According to r2SCAN+rVV10, the reaction [C6H13S]* + RuO4 → [C6H13S]ORuO3* at a full inhibitor layer of hexanethiol (bound by HexSH → C6H13S* + ½ H2; 5.7 per nm²) on Ru(0001) (clean surface) (1.57 nm² surface unit cell) (remark: not checked against measurements) has a reaction energy with the products still adsorbed, referenced to the separated reactants of -2.06 eV. At the optB88-vdW//r2SCAN+rVV10 level, the reaction [C2H3O2]* + Ru(acac)2(CO)2 → [C2H3O2]Ru(acac)2(CO)* + CO (Ru(acac)2(CO)2 = bis(acetylacetonato)dicarbonylruthenium) at a full inhibitor layer of acetic acid (bound by AcOH + OH* → C2H3O2* + H2O; 3.4 per nm²), less one molecule per cell, on a-SiO2 slab with 4.1 surface OH per nm² (1.45 nm² surface unit cell) (remark: not checked against measurements; one patch of a glass that a learned potential made; the slab has a lower form) shows a reaction energy with the products still adsorbed, referenced to the separated reactants of 0.08 eV. According to r2SCAN+rVV10, the reaction [C5H7O2]* + Mo(MeCp)(CO)2(NO) → [C5H7O2]Mo(MeCp)(CO)(NO)* + CO (Mo(MeCp)(CO)2(NO) = dicarbonyl(methylcyclopentadienyl)(nitrosyl)molybdenum) at a full inhibitor layer of acetylacetone (enol) (bound by Hacac → C5H7O2* + ½ H2; 3.3 per nm²) on Mo(110) (clean surface) (1.54 nm² surface unit cell) (remark: not checked against measurements) has a reaction energy with the products still adsorbed, referenced to the separated reactants of 1.69 eV and an energy of the separated products relative to the separated reactants of 1.69 eV.